| compound | symmetry | theory | result |
|---|---|---|---|
| PaRu3H | Pm-3m | r2SCAN | enthalpy of formation -0.38 eV per atom |
| NaCe2Ag3S6 | C2/m, no. 12 | r²SCAN shifted to the HSE06 gap | static refractive index n(0) 3.03; ion-clamped dielectric constant 9.17; refractive index n (λ = 589 nm) 3.33; long-wavelength refractive-index anisotropy 0.361; birefringence value (Δn) at λ = 589 nm 0.691; absorption threshold for vertical transitions at α = 1 μm⁻¹ 1.49 eV |